DFT results

Task: estimate the r2SCAN result for Be-doped tetragonal (P42/nmc) Hf0.5Zr0.5O2 with Be on 3.12% of cation sites and compensating vacancies on 1.56% of O sites (in-plane lattice fixed to the polar phase's (001) plane at 0% biaxial strain, most stable orientation of this phase, one Zr16Hf15BeO63 special quasirandom structure) (remark: the same calculation in r2SCAN+rVV10 missed its lab check; the tetragonal cell is distorted, and is tetragonal only on average).
Answer: total energy relative to the ferroelectric orthorhombic (Pca2_1) film 22.2 meV per formula unit

Q: What does HSE06 give for a pair made of aluminum substituting for magnesium and a hydrogen interstitial in MgO (charge +1, spin 1/2, about Cs symmetry, nucleus: O with 1 H at 1.91 Å and 6 Mg at 2.06 to 2.18 Å, 1.91 Å from the atom with the most spin, mean of 2 alike) (remark: this charge is never the stable one)?
A: The ¹⁷O HFC principal value Aii (lowest in magnitude) is -68.2 MHz, the principal component of A(¹⁷O) with the second-largest magnitude is -68.2 MHz, the largest-magnitude principal value of the ¹⁷O hyperfine tensor is -132 MHz and the core-polarisation term of the isotropic ¹⁷O HFCC is 16.9 MHz.

Task: estimate the ωB97M-V/SMD//B3LYP-D4 result for the aqueous cleavage of the Si-Ge bond of SiH2-Ge on an edge of a ten-atom cage cut from silicon and capped with H, as on a (100) face, with Si elsewhere (a cluster model of SiGe) by OH⁻ (3 more waters included explicitly, 1 mol dm⁻³ etchant, proceeds directly with no adduct) (remark: this method missed its lab check; ωB97M-V's barriers for Ge and SiGe are far above those from measured etch rates).
Answer: gas-phase electronic contribution to the activation free energy at 25 °C -82.4 kJ mol⁻¹, contribution of implicit solvation to the free energy of activation at 25 °C 76.9 kJ mol⁻¹, zero-point correction to the Gibbs free energy barrier at 25 °C 1.9 kJ mol⁻¹, finite-temperature enthalpy correction to the Gibbs free energy barrier (without ZPVE) at 25 °C -0.3 kJ mol⁻¹ and −TΔ‡S (25 °C) 56.2 kJ mol⁻¹

Q: What does DD-PBE0 on HSE06 geometries give for Al on Si's site next to Sn on Si's site in alpha-quartz SiO2 (P3221) (charge +1, spin 1, about C1 symmetry, nucleus: Si with 4 O at 1.59 to 1.68 Å, 4.39 Å from the atom with the most spin) (remark: HSE06, which gave the structure, may spread the hole too far)?
A: The local spin population from Voronoi analysis is -0.013 electrons.

Q: What does DD-PBE0 on HSE06 geometries give for a cobalt interstitial in Ge (lattice fixed at experiment, +1 charge state, S = 1, symmetry close to Td)?
A: The summed spin population Σρ(Co) is 1.70 electrons and the summed spin population Σρ(Ge) is 0.30 electrons.

Task: estimate the rev-vdW-DF2 result for a bilayer of GaSe-type GaInTe2 (Te-Ga-In-Te from the bottom) on GaSe-type GaInTe2 (Te-In-Ga-Te from the bottom) in AbbA CbbC stacking (sites lettered from the bottom, anions in capitals) (remark: not checked against measurements).
Answer: computed Eg 0.69 eV

Q: What does HISS give for silver substituting for germanium in rutile GeO2 (total magnetization (μB): 1 for q = 0, 2 for q = -1) (remark: such barriers missed their lab check, and real ones can be far lower)?
A: The classical electron capture barrier at charge 0 from the configuration coordinate diagram is 0.96 eV, the non-radiative electron-capture barrier by Marcus theory, starting from charge state 0 is 1.23 eV and the Marcus barrier height for hole trapping at the defect with charge -1 is 0.13 eV.

Q: What does HSE06 give for oxygen substituting for tellurium in ZnTe (neutral charge state, relaxed off-site O configuration)?
A: The length of each of the 3 shortest O–Zn contacts, counting neighbors of O and of its unrelaxed position is 1.96 angstrom, the O–Zn stretching force constant for the 3 nearest Zn atoms among the neighbors of O and of its initial site is 6.2 eV/Å², the oxygen–zinc separation for the 4th closest Zn in the combined coordination environment of O and its unrelaxed site is 3.79 angstrom and the radial force constant for the 4th shortest O–Zn contact (counting Zn atoms neighbouring O or its unrelaxed site) is -0.4 eV/Å².